First-principles data

We ran r2SCAN+rVV10 on the reaction Si-H + H2O → Si-OH + H2 of one molecule with one Si-H bond in hydrogenated amorphous silicon nitride (SiN:H) with 20% H (modelled as Si44N62H26) (at one 1.48 Å bond picked for a low product, with the attacked Si bonded to 1 H and 3 N, and the leaving H to 1 Si, at the transition state) (remark: the glass is a bond-switching model) and found that its Bader charge on Si at the site of attack is 3.06 e, its partial charge (Bader) on the leaving H is -0.52 e, its atoms-in-molecules (AIM) net charge of the molecule's oxygen is -1.32 e and its Bader charge of the transferred hydrogen is 0.44 e.
When the gas-phase dissociative electron attachment e⁻ + Sn(SiMe3)Cl3 → Sn(SiMe3)Cl2⁻ + Cl is calculated with ωB97M-V//ωB97X-D3(BJ) (remark: not checked against measurements), the thermochemical threshold at 0 K is 0.94 eV.
We ran DD-PBE0 on HSE06 geometries on the C_i–B_C complex in 4H-SiC (4H polytype, charge 0, spin 1/2, on the quasi-cubic site of C, about Cs symmetry, nucleus: C with 1 B at 1.39 Å and 2 Si at 1.77 Å, with the most spin) (remark: this charge is never the stable one) and found that its carbon-13 contact hyperfine coupling is 55.5 MHz, its b(¹³C) (where A∥ = a + 2b) is 42.9 MHz and its site spin magnetisation (Voronoi-cell integration) is 0.439 electrons.
We ran rev-vdW-DF2 on NiAl(110) slab with Al/Ni termination and an OH adsorbate layer (0.94 nm² cell) (remark: not checked against measurements; the surface itself rearranges; lies above a mixture of thinner and denser layers in rev-vdW-DF2) and found that its average formation energy per adsorbate with respect to H2O and H2 gases, 10.7 adsorbates/nm² is -0.88 eV.
When antipolar orthorhombic (Pbca) HfO2 with La on 6.25% of the cation sites and compensating vacancies on 1.56% of the O sites, with the dopants filling adjacent cation planes in turn, normal to the polar phase's c axis (stress-free, Hf30La2O63 cell) is calculated with HSE06 on r2SCAN+rVV10 geometries (remark: not checked against measurements), the highest occupied electronic level measured from that of the polar Pca2_1 structure, with energies lined up at the anions is -0.06 eV and the conduction band edge relative to that of the polar Pca21 phase, with levels aligned at the anions is 0.07 eV.
We ran HSE06 hybrid DFT on the H_i–V_In complex in c-In2O3 (charge -1, spin 1/2, on the In site with 6 O at a mean 2.19 Å, about C1 symmetry, nucleus: In with 6 O at 2.06 to 2.29 Å, 2.29 Å from the atom with the most spin) (remark: this charge is never the stable one) and found that its site spin magnetisation (Voronoi-cell integration) is -0.005 electrons, its net s-electron spin within the atom's projector augmented-wave sphere is -0.002 electrons, its site-projected net spin of p character (PAW sphere) is -0.005 electrons and its d contribution to the site's PAW-sphere spin magnetisation is -0.001 electrons.
When dissociative electron attachment to gas-phase RuF(CO) producing RuF⁻ and CO is calculated with B2GP-PLYP-D3(BJ)//ωB97X-D3(BJ) (remark: not checked against measurements), the thermochemical threshold at 0 K is 0.79 eV.
We ran ωB97X-D3(BJ) on gaseous Ga(OSiH3) (name: (siloxo)gallium) and found that its R_Ga–O is 1.802 Å.
When the gas-phase reaction SiH3Br⁻ → SiH3 + Br⁻ is calculated with ωB97M-V//ωB97X-D3(BJ) (remark: not checked against measurements; the ion is at best metastable), the dissociation energy D_0 is 0.64 eV.
When Ir(111)-supported Ir4 cluster (unreacted with the surface) is calculated with GGA-PBEsol (remark: the same calculation in r2SCAN+rVV10 missed its lab check; a larger cell may hold a lower, longer shape), the energy of the heaped or upright form less the flat-lying form is 0.44 eV.
We ran DFT-LDA on polar orthorhombic (Pca21) ZrO2 with Sr on 6.25% of the cation sites and compensating vacancies on 3.12% of the O sites, with the dopants filling adjacent cation planes in turn, normal to the polar phase's c axis (stress-free, Zr30Sr2O62 cell, single domain, axis 1 the long one and 3 along the polarization as counted from fluorite) (remark: not checked against measurements) and found that its e31 is 0.11 C/m2, its e32 is -2.33 C/m2, its e15 is 0.05 C/m2 and its e24 is 0.75 C/m2.
We ran PBEsol ΔSCF on r2SCAN+rVV10 geometries on a surface Co atom (bonded to 7 Si, and to C of the adsorbate; 0.3 Å below the adsorbate-free surface's top heavy atom) beside reacted W(CO)6 (split into C5O5W (on Co and Si) and CO (on Co)) on bare CoSi2(111), ending in a Si-Co-Si trilayer (coverage 0.91 per nm²) (remark: its lab check passed, but had no case like this; other products may be lower) and found that its ΔEB(Co 2p3/2) relative to the substrate line is 0.50 eV.
When gaseous Ir(CO)(NO)⁺ (cation of: carbonyl(nitrosyl)iridium) is calculated with ωB97M-V//ωB97X-D3(BJ), the multiplicity of the most stable spin state is 2.
We ran r2SCAN-D4//ωB97X-D3(BJ) on the gas-phase dissociation InH2(NHtBu) → InH(NHtBu) + H (remark: not checked against measurements) and found that its 0 K bond dissociation energy is 2.92 eV.
We ran harmonic transition-state theory on r2SCAN+rVV10//rev-vdW-DF2 on the reaction SiH2OCH3* → SiHOCH3* + H* on Si-terminated TaSi2(10-12) (remark: the same calculation in rev-vdW-DF2 missed its lab check on barriers; the surface itself rearranges) and found that its log10 of the forward rate constant in s⁻¹ at 200 °C is 9.5, its log10 of the forward rate constant in s⁻¹ at 300 °C is 10.2, its log10 of the forward rate constant in s⁻¹ at 400 °C is 10.7 and its 300 °C reverse rate constant per site at unit coverages, log10(k/s⁻¹) is 7.8.
When wurtzite AlN with Zn on 8.33% of the cation sites and O on 8.33% of the anion sites (stress-free, one quasi-random Al44Zn4N44O4 cell, single domain) is calculated with DFT-LDA (remark: not checked against measurements), the elastic tensor component C11 is 373 GPa, the elastic tensor component C12 is 139 GPa, the elastic tensor component C13 is 112 GPa, the elastic tensor component C33 is 360 GPa and the elastic tensor component C44 is 106 GPa.
When interstitial Cu in monoclinic HfO2 [P21/c] is calculated with r2SCAN with HSE06 band edges (remark: a lower state may be missing; a further charge may be stable), the most positive stable charge state is 3 e and the lowest stable charge state q is -1 e.
We ran RPBE//rev-vdW-DF2 on the reaction SiI2CH3* → SiICH3* + I* on Cu(111) (remark: the saddle is mainly another motion than the bond's breaking; further bonds break past the saddle; the top lies below the separated reactants or products) and found that its activation energy from the adsorbed reactant is 0.37 eV.
When the etch step (*N)2(*NH)Si(OH) + HF(g) → (*N)(*NH)SiF(OH) + *NH (HF breaking the Si-N back bond (to *N)) on (0001) surface of β-Si3N4 terminated by NH2 (6.0 nm⁻²) and NH (6.0 nm⁻²) (1.50 nm² cell) is calculated with HSE06-D3(BJ)//r2SCAN+rVV10 (remark: not checked against measurements), the reactant adsorption energy (negative if bound) is -0.67 eV, the E_rxn (product minus isolated reactants) is 0.24 eV and the energy change on forming the product from the separated reactants at the most favourable site identified is 0.06 eV.
When a C atom (bonded to 2 H, N and C) of gaseous 1-dimethylamino-2-propanol (Hdmap) (isolated molecule) is calculated with PBEsol ΔSCF on r2SCAN+rVV10 geometries, the C 1s binding energy (referenced to the vacuum level, calibrated to one measured line) is 291.27 eV and the C 1s binding energy shift relative to C bonded to 4 H in gas-phase CH4 is 0.43 eV.
We ran HSE06 on r2SCAN+rVV10 geometries on wurtzite-structure AlN with 16.7% of its cation sites occupied by B ((0001) film at -1% biaxial strain, one quasi-random Al40B8N48 cell, lowest unconstrained path found for polarization reversal in 48 formula units) (remark: not checked against measurements) and found that its energy barrier for polarization reversal is 80.3 meV per formula unit.
When Hdmap adsorbed on Al-terminated θ-CuAl2(001) (Hdmap: 1-dimethylamino-2-propanol) is calculated with detailed balance with unit sticking on optB88-vdW//rev-vdW-DF2 (remark: the same calculation in rev-vdW-DF2 missed its lab check on binding energies), the log10(k_des/s⁻¹) at 200 °C is 5.1, the log10(k_des/s⁻¹) at 300 °C is 7.4 and the log10(k_des/s⁻¹) at 400 °C is 9.1.
We ran r2SCAN meta-GGA on an In atom (bonded to 5 O; 3.49 Å from the defect) at an O vacancy holding one H (charge -1; as H on metal; the missing O was bonded to 2 In and 1 Ga; nearest metals Ga at 1.7 Å, In at 2.6 Å, Ga at 3.2 Å, Zn at 3.3 Å and In at 3.5 Å) in low-density a-InGaZnO4 model with ρ = 4.75 g·cm⁻³ (remark: not checked against measurements; a learned potential made the glass; it may ionize in a larger cell; metals trap two of the electrons, and in HSE06 such forms are almost never as stable as charge +1; without the cell's charged background, about 0.2 eV higher per unit of positive charge; with the core hole its sign may differ) and found that its initial-state In 1s core-level shift (CLS) from the mean In binding energy in the defect-free film is 0.16 eV and its initial-state chemical shift of the In 1s XPS binding energy from the same atom's defect-free value is 0.12 eV.
When an O atom (bonded to 1 In, 1 Ga and 1 Zn; to 1 In, 1 Ga and 2 Zn without the defect; 1.51 Å from the defect) at interstitial H (charge -1; as a hydroxyl; nearest metals Ga at 2.3 Å, Zn at 2.4 Å, Zn at 2.5 Å, Ga at 2.6 Å and In at 2.8 Å) in a-In–Ga–Zn–O with cation ratio In:Ga:Zn = 1:1:2 is calculated with r2SCAN meta-GGA (remark: such values missed their lab check; a learned potential made the glass; metals trap two of the electrons, and in HSE06 such forms are almost never as stable as charge +1; includes a lasting rearrangement of the glass; the sign means little, as η is near 1), the ¹⁷O NMR quadrupolar coupling parameter C_Q is 2.42 MHz and the quadrupolar asymmetry parameter ηQ is 0.97.